Formula; System; Theory; Result
gaseous Ni(CO)2(PH3)⁺; doublet, cation of: dicarbonyl(phosphine)nickel; ωB97X-D3(BJ); "highest Hirshfeld spin population on one carbonyl ligand 0.03; Hirshfeld spin population on the phosphine ligand 0.04"
gaseous Mo(CO)4(NH3)⁺; doublet, cation of: amminetetracarbonylmolybdenum; ωB97X-D3(BJ); "highest Hirshfeld spin population on one carbonyl ligand 0.12; Hirshfeld spin population on the ammine ligand 0.02"